1. Na2SrSnO4 (P-6m2), +1.6% uniaxial strain along [0001]: GLLB-SC hole effective mass (harmonic mean over directions) 2.661 m_0
2. KLaSiS4 (P21/m), -1% uniaxial strain along [100]: PBEsol (remark: doubtful) hole effective mass (harmonic mean over directions) 0.625 m_0
3. cubic GaAl3N4 (P-43m): PBE hole effective mass (harmonic mean over directions) 0.627 m_0
4. Cs2In2Br3F3 (R3m), +3.6% biaxial strain in the (0001) plane, other dimensions held: PBE hole effective mass (harmonic mean over directions) 1.317 m_0
5. BiSbSeTe2, 2D sheet: PBE+D3(BJ) hole effective mass (harmonic mean over directions) 0.250 m_0
6. rhombohedral MgCdSSe (R3m): PBEsol hole effective mass (harmonic mean over directions) 0.392 m_0
7. Mg2Cd6S3Se5 (Cm): r²SCAN hole effective mass (harmonic mean over directions) 0.418 m_0
8. trigonal Cd2Zn2S3Se (P3m1), uniaxial strain ∥ [1-100]: +3.6%: PBE+D3(BJ) hole effective mass (harmonic mean over directions) 0.394 m_0, strain energy Es 4.842 meV/atom, longitudinal stress in uniaxial tension (+) or compression (−) 1.967 GPa
9. orthorhombic GaAl2P2Sb (Imm2): PBE+D3(BJ) hole effective mass (harmonic mean over directions) 0.238 m_0
10. CdZn5STe5 (P3m1): r²SCAN hole effective mass (harmonic mean over directions) 0.353 m_0, arithmetic mean of the Voigt and Reuss shear moduli 21.80 GPa, Young's modulus E in the Hill approximation 57.08 GPa, second-order elastic constant C11 78.21 GPa, second-order elastic constant C12 36.91 GPa
11. trigonal K3NaSe2O6 (P-3): r²SCAN hole effective mass (harmonic mean over directions) 2.266 m_0
12. rhombohedral cadmium zirconate (R3c), +1% biaxial (10-10) strain at constant perpendicular cell length: AM05 hole effective mass (harmonic mean over directions) 2.138 m_0, strain energy Es 2.898 meV/atom, avg. in-plane stress (+ = tension) 3.483 GPa